According to r2SCAN meta-GGA, the hexagonal Fe3Ge2Zr(10-12) surface (P6_3/mmc) has a surface energy per unit area of 1.97 J/m^2. At the r²SCAN+rVV10 level, cubic As15CIn16 (I-43m) shows a density of 5.68 g/cm³, a formation energy with respect to competing phases of 82 meV/atom, an atomization energy per atom of 3.25 eV/atom and a N(E_F) of 0.17 per eV per atom. At the r²SCAN+rVV10 level, monoclinic ClGeI2 (C2/m) shows an E_f of -0.55 eV/atom. At the r²SCANh level, monoclinic Ba16GeO32Sn7 (C2/m) shows a magnetic moment per atom of 0.00 Bohr magnetons per atom. According to r²SCAN+rVV10, the tetragonal H2S3Si2(102) surface (P-42_1c) has a surface energy per unit area of 0.15 J/m^2. At the r2SCAN meta-GGA level, rhombohedral AgLi3Zn (R3m) shows a calculated band gap of 0.00 eV. According to r2SCAN meta-GGA, the tetragonal Ge2Y3(210) surface (P4/mbm) has a surface energy per unit area of 1.23 J/m^2. According to r2SCAN meta-GGA, orthorhombic GaSm2Te (Cmcm) has an E_f of -1.22 eV/atom. At the r²SCAN+rVV10 level, tetragonal AsCsNi (P4/nmm) shows an interlayer sliding barrier of 0.15 meV/Å² and an interlayer slip barrier (harder-to-shear interface if there are two) of 0.15 meV/Å². According to r²SCAN+rVV10, In2GeTe (P-4m2) has a magnetic moment per atom of 0.00 Bohr magnetons per atom. At the r2SCAN meta-GGA level, FeNiPt6 (P4/mmm) shows a highest magnetic moment on any atom of 3.53 μ_B, a volume magnetization μ_0M of 0.62 T, an absolute DOS spin polarization at E_F of 12 % and an energy advantage of parallel spin alignment over the best alternative arrangement of 24 meV per magnetic atom. According to r2SCAN meta-GGA, Ba8BiRh7F40 (P-1) has a magnetic moment per atom of 0.00 Bohr magnetons per atom. According to r2SCAN meta-GGA, the monoclinic C2V5(131) surface (C2/m) has a surface energy per unit area of 3.00 J/m^2. According to r²SCAN+rVV10, orthorhombic FeLiO4P (Pnma) has a density of 3.69 g/cm³, a formation energy with respect to competing phases of 5 meV/atom and an atomization energy per atom of 5.32 eV/atom. In experiments on it, the density is 3.6 g/cm³ (triphylite). According to r2SCAN meta-GGA, the orthorhombic Cu3SbSe3(100) surface (Pnma) has a surface energy per unit area of 0.23 J/m^2. According to r²SCAN+U, orthorhombic BaCoEr2O5 (Immm) has a shear modulus G of 75 GPa and a Young modulus of 192 GPa.